First-principles data

Task: estimate the r2SCAN meta-GGA result for a Hf_Ti center (site 1 of 3) in Ti5Ga2N3 (R-3m) (Hf doping level: 6.67%).
Answer: electronic DOS in a window of about ±0.4 eV centered on the Fermi energy 0.446 states/eV per atom

Task: estimate the DFT (PBEsol) result for TiPd7 (I4/mmm) (remark: doubtful).
Answer: electronic DOS in a window of about ±0.4 eV centered on the Fermi energy 0.833 states/eV per atom

Q: What does HSE06 hybrid DFT give for a neutral Al interstitial in Ba2AlNbO6 (P4/mmm) (30-atom cell) (remark: doubtful: the moment doesn't fit the electron count, so bands are partly filled on this k-mesh)?
A: The calculated largest gap near E_F is 2.080 eV, the calculated HOMO-LUMO gap is 0.000 eV, the total magnetic moment per cell is 2.5 μ_B and the maximum site-projected spin moment is 0.496 μ_B.

Task: estimate the rev-vdW-DF2 result for an In_Mg center (site 3 of 3) in Mg5Pd4Sn (P4/mmm) (1 out of 20) (remark: doubtful: it includes the strain energy of another functional's geometry).
Answer: substitution energy E_sub 0.5 eV

Task: estimate the TASK result for a sheet of VPt2S3Se3 (Cm) (2 layers).
Answer: maximum site-projected spin moment 1.602 μ_B

Task: estimate the HSE06 hybrid DFT result for the (11-20) surface of La2Au6Al (P-3m1) (6.3 Å film).
Answer: electronic DOS in a window of about ±0.2 eV centered on the Fermi energy 0.387 states/eV per atom

Q: What does r2SCAN meta-GGA give for Ba4MnCuSi6 (Fmm2) (remark: not the ground state)?
A: The average distance from Mn to its 3 nearest neighbors is 2.494 Å.

Q: What does r2SCAN meta-GGA give for LuPt2Si2 (P4/nmm)?
A: The electronic DOS in a window of about ±0.4 eV centered on the Fermi energy is 0.408 states/eV per atom.

Q: What does HISS give for a (110) slab of TiTaMo2 (P4mm) (film thickness 4.4 Å)?
A: The calculated bandgap energy is 0.0 eV.

Q: What does DFT (PBEsol) give for a (110) thin film of CaLa (roughly 10 Å in thickness, a {100} face of the cubic parent, outermost calcium substituted with strontium)?
A: The electronic DOS in a window of about ±0.2 eV centered on the Fermi energy is 1.613 states/eV per atom.

Task: estimate the HSE06 hybrid DFT result for VCo4Al5 (P4/mmm).
Answer: calculated bandgap energy 0.0 eV

Q: What does DFT (PBEsol) give for a Pd_Al (q = 0) center in Pd7Al (Fm-3m) (supercell of 32 atoms)?
A: The electronic DOS in a window of about ±0.4 eV centered on the Fermi energy is 1.264 states/eV per atom.

Q: What does HSE06 hybrid DFT give for a Pb_Sn center in Ti6PtSn2 (P-62m) (1 out of 6)?
A: The electronic DOS in a window of about ±0.4 eV centered on the Fermi energy is 0.678 states/eV per atom.

Task: estimate the r2SCAN meta-GGA result for Ga substituting for Al (site 2 of 2) in Sr3LaTaAl3O12 (Amm2) (1 in 6).
Answer: a 3.893 Å, lattice parameter b 10.90 Å, length of lattice vector c 10.93 Å, ⟨d_NN⟩ (dopant site, 6-fold coordination) 1.971 Å and lattice volume change on a per-atom basis 0.961 %

Task: estimate the r2SCAN+SOC result for the (100) surface of TaNb8 (I4/mmm) (4.9 Å film) (remark: doubtful: it includes the strain energy of another functional's geometry).
Answer: E_surf 2.3 J/m²

Task: estimate the r2SCAN+rVV10 result for a Fe_Ga center (site 2 of 3) in InGa5PAs5 (P2) (1 out of 10) (remark: doubtful: it includes the strain energy of another functional's geometry).
Answer: substitution energy E_sub 1.6 eV

Task: estimate the PET-OMat-S (machine-learned potential) result for a neutral Sc vacancy (next to 12 Sc) in Sc7In (Fm-3m) (32-atom cell, Sc-rich).
Answer: energy of formation 1.8 eV

Q: What does DFT-LDA give for a Cr_V center in VSnS2Se2 (P-3m1) (1 out of 4)?
A: The electronic DOS in a window of about ±0.4 eV centered on the Fermi energy is 0.413 states/eV per atom, the degree of spin polarisation around E_F is 36.57 %, the total magnetic moment per cell is 4.439 μ_B and the maximum site-projected spin moment is 2.368 μ_B.

Q: What does DFT (PBEsol) give for FrLiTe (P4/nmm)?
A: The V/N is 35 Å^3/atom.

Q: What does SCAN+rVV10 give for La3YTe4O4 (C2) (remark: doubtful: it includes the strain energy of another functional's geometry)?
A: The energy relative to the composition-weighted average of LaTeO and YTeO in their Cmce forms is 5.577 meV per atom.

Task: estimate the r2SCAN meta-GGA result for a Ga_Al center in BaZn3Al4 (P4/mmm) (1 out of 16).
Answer: substitution energy E_sub -0.1 eV

Q: What does r2SCAN meta-GGA give for YScAlN3 (Cm)?
A: The bulk elastic modulus is 163 GPa.

Q: What does MACE-MPA-0 (machine-learned potential) give for Sc3Hf (Pmmn)?
A: The formation energy per atom is 0.0 eV/atom.

Task: estimate the DFT-LDA result for a Cu_Ge center (4-fold site) in Sr2Ir4InGe3 (C222) (1 out of 9).
Answer: electronic DOS in a window of about ±0.4 eV centered on the Fermi energy 0.403 states/eV per atom

Q: What does r2SCAN meta-GGA give for Ti5Mo3 (P4/mmm)?
A: The formation energy per atom is 0.0 eV/atom.

Q: What does r2SCAN+rVV10 give for Mn2FePtNi4 (Cmmm)?
A: The electronic DOS in a window of about ±0.4 eV centered on the Fermi energy is 0.514 states/eV per atom, the degree of spin polarisation around E_F is -33.95 %, the maximum site-projected spin moment is 3.725 μ_B and the energy relative to the composition-weighted average of Mn3PtNi4 and Fe3PtNi4 in their Cmmm forms is 5.863 meV per atom.

Task: estimate the LDA (VWN) result for SrPb2Te2Se (Immm).
Answer: electron effective mass 0.17 mₑ

Task: estimate the DFT (PBEsol) result for CaAl2Se2Te2 (Cccm).
Answer: formation energy per atom -0.9 eV/atom

Task: estimate the HISS result for a Ge_Si center (6-fold site) in Ni3Si4 (R-3m) (1 out of 16).
Answer: electronic DOS in a window of about ±0.4 eV centered on the Fermi energy 0.224 states/eV per atom

Q: What does DFT (PBEsol) give for V6NiPt3 (Amm2)?
A: The calculated bandgap energy is 0.0 eV.

Task: estimate the r2SCAN+rVV10 result for a 2D slab of SnGeS3 (P21/c) (1 ML).
Answer: cleaving energy 0.3 J/m²

Q: What does DFT (PBEsol) give for Ir substituting for Mn (next to 8 Mn) in Mn3Si (Fm-3m) (16.7% Ir)?
A: The ⟨d_NN⟩ (dopant site, 8-fold coordination) is 2.556 Å and the lattice volume change on a per-atom basis is 5.926 %.